First-principles data

gaseous IrS3⁺, singlet, rearranged, cation of: iridium trisulfide; ωB97X-D3(BJ) (remark: lacks the spin-orbit correction); shortest Ir-S distance 2.039 Å